SnTi3S8 (space group C2/m); GFN1-xTB (tight binding) (remark: doubtful: it relaxed to a cell whose proportions differ from the given one's by over 8%); softest optical mode frequency at q = 0 (negative if unstable): 14.02 cm-1